Simulation summary

Crystal, System, Method, Remark, BE(W 4f7/2) relative to the Fermi edge with single-line experimental calibration [eV], Binding energy offset of the tungsten 4f7/2 photoemission peak from the substrate's own peak [eV]
clean W(110), "surface W atom (bonded to H and 10 W, and to C and Si of the adsorbate; 0.1 Å above the adsorbate-free surface's top heavy atom; one of 2 alike) beside reacted SiHMe3 (split into C3H9Si (on W) and H (on W)), adsorption density 0.88 nm⁻²", RPBE ΔSCF on r²SCAN+rVV10 geometries, "its lab check passed, but had no case like this; other products may be lower", 31.34, -0.05